Computed values

Formula & System & Functional & Remark & Tail tilt angle θ from the surface normal [°] \\
\hline
unmodified rhenium (0001) & ordered monolayer of the carboxylic acid C13H26O2 (R-COOH → RCOO* + ½ H2, R = dodecyl), 1-molecule cell, 5.08 molecules/nm² & rev-vdW-DF2 & this kind of calculation missed its lab check; such tilts were far too large & 32 \\
unmodified gold (111) & ordered monolayer of the alkyne C12H5F17 (R-C≡CH → RCC* + ½ H2, R = 1H,1H,2H,2H-perfluorodecyl), 1-molecule cell, 3.43 molecules/nm² & rev-vdW-DF2 & this kind of calculation missed its lab check; such tilts were far too large; without the herringbone reconstruction & 37 \\
pristine (001) facet of monoclinic-phase ZrO$_2$ & ordered monolayer of the amine C8H19N (R-NH2 → RNH2*, R = octyl), 1-molecule cell, 3.73 molecules/nm² & rev-vdW-DF2 & this kind of calculation missed its lab check; such tilts were far too large & 50 \\